| formula | space group | system | theory | remark | result |
|---|---|---|---|---|---|
| Cs2TlRuF6 | Fm-3m | (110) surface, 6.5 Å film | r2SCAN+D3(BJ)-ATM | - | calculated band-gap energy 0.92 eV |
| SrCa3Au2Zn6 | Pm | - | DFT (LDA) | doubtful: it includes the strain energy of another functional's geometry | E_f -0.39 eV/atom |